Task: estimate the DFT (r2SCAN) result for triclinic Sr₃Ni₈B₈ in P1̄.
Answer: calculated band gap 0.00 eV